First-principles data

Y3Cu8Zn (R3m)
functional: DFT (r2SCAN)
width of hyperbolic range: 0.00 eV
mean interband ε2 from 800 to 2500 nm: 48

Rh₂HfMg (P4/mmm)
functional: DFT (r2SCAN)
width of hyperbolic range: 0.00 eV
mean interband ε2 from 800 to 2500 nm: 45

Al₆Au₁₂La (R-3m)
functional: DFT (r2SCAN)
width of hyperbolic range: 0.00 eV
mean interband ε2 from 800 to 2500 nm: 72

SnGaPt₂ (Pnma)
functional: DFT (r2SCAN)
width of hyperbolic range: 0.00 eV
mean interband ε2 from 800 to 2500 nm: 30

MgTiPd2Ga2 (P-3m1)
functional: DFT (r2SCAN)
width of hyperbolic range: 0.00 eV
mean interband ε2 from 800 to 2500 nm: 19

TiZr₃Hf₄ (Pmm2)
functional: DFT (r2SCAN)
width of hyperbolic range: 0.00 eV
mean interband ε2 from 800 to 2500 nm: 41

AuSc (Cmcm)
functional: DFT (r2SCAN)
width of hyperbolic range: 0.00 eV
mean interband ε2 from 800 to 2500 nm: 42

Ga₂PdY₂ (C2/m)
functional: DFT (r2SCAN)
width of hyperbolic range: 0.00 eV
mean interband ε2 from 800 to 2500 nm: 38

RhCa₄ (I4₁/amd)
functional: DFT (r2SCAN)
width of hyperbolic range: 0.00 eV
mean interband ε2 from 800 to 2500 nm: 35

IrRh₂Zr (P4/mmm)
functional: DFT (r2SCAN)
width of hyperbolic range: 0.00 eV
mean interband ε2 from 800 to 2500 nm: 41

Y6Ni2In (Immm)
functional: DFT (r2SCAN)
width of hyperbolic range: 0.00 eV
mean interband ε2 from 800 to 2500 nm: 37

In₃IrNi₂Mg₃ (P-62m)
functional: DFT (r2SCAN)
width of hyperbolic range: 0.00 eV
mean interband ε2 from 800 to 2500 nm: 39

Al₄PdNiSr₂ (Amm2)
functional: DFT (r2SCAN)
width of hyperbolic range: 0.00 eV
mean interband ε2 from 800 to 2500 nm: 35

Ga₂CuPdLa (I-4m2)
functional: DFT (r2SCAN)
width of hyperbolic range: 0.00 eV
mean interband ε2 from 800 to 2500 nm: 34

Al₃IrNb₁₂ (Pmmm)
functional: DFT (r2SCAN)
width of hyperbolic range: 0.00 eV
mean interband ε2 from 800 to 2500 nm: 61

Zn₁₇HfLa (R3m)
functional: DFT (r2SCAN)
width of hyperbolic range: 0.00 eV
mean interband ε2 from 800 to 2500 nm: 48

In₄ZnAg (P4/mmm)
functional: DFT (r2SCAN)
width of hyperbolic range: 0.00 eV
mean interband ε2 from 800 to 2500 nm: 48

Hg₄Ba (I4/mmm)
functional: DFT (r2SCAN)
width of hyperbolic range: 0.00 eV
mean interband ε2 from 800 to 2500 nm: 33

Rh₂Mg₄Y (P4₂/mnm)
functional: DFT (r2SCAN)
width of hyperbolic range: 0.00 eV
mean interband ε2 from 800 to 2500 nm: 36

Zn₄MgLa₅ (P4/mmm)
functional: DFT (r2SCAN)
width of hyperbolic range: 0.00 eV
mean interband ε2 from 800 to 2500 nm: 35

Al₆AuCuY₂ (P4mm)
functional: DFT (r2SCAN)
width of hyperbolic range: 0.00 eV
mean interband ε2 from 800 to 2500 nm: 37

ZrScMgS₄ (Imma)
functional: DFT (r2SCAN)
width of hyperbolic range: 0.31 eV
mean interband ε2 from 800 to 2500 nm: 1.2

Pd2ZnAl (P4/mmm)
functional: DFT (r2SCAN)
width of hyperbolic range: 0.00 eV
mean interband ε2 from 800 to 2500 nm: 14

Cu₄IrSc₅ (P4/mmm)
functional: DFT (r2SCAN)
width of hyperbolic range: 0.00 eV
mean interband ε2 from 800 to 2500 nm: 23

Ni₂La₅As (I4/mcm)
functional: DFT (r2SCAN)
width of hyperbolic range: 0.00 eV
mean interband ε2 from 800 to 2500 nm: 48

Ga₁₁RhSr (C2/m)
functional: DFT (r2SCAN)
width of hyperbolic range: 0.00 eV
mean interband ε2 from 800 to 2500 nm: 78

AlPdSr (P4/nmm)
functional: DFT (r2SCAN)
width of hyperbolic range: 0.08 eV
mean interband ε2 from 800 to 2500 nm: 25

SnIn₂ (R-3m)
functional: DFT (r2SCAN)
width of hyperbolic range: 0.00 eV
mean interband ε2 from 800 to 2500 nm: 63

Zn₆Au₅Sc (Immm)
functional: DFT (r2SCAN)
width of hyperbolic range: 0.00 eV
mean interband ε2 from 800 to 2500 nm: 57

SnIn (P4/mmm)
functional: DFT (r2SCAN)
width of hyperbolic range: 0.00 eV
mean interband ε2 from 800 to 2500 nm: 55

Sn₄Ga₃AuBa₂ (P-4m2)
functional: DFT (r2SCAN)
width of hyperbolic range: 0.20 eV
mean interband ε2 from 800 to 2500 nm: 27

Sr2Rh4InGe3 (P-4m2)
functional: DFT (r2SCAN)
width of hyperbolic range: 0.00 eV
mean interband ε2 from 800 to 2500 nm: 39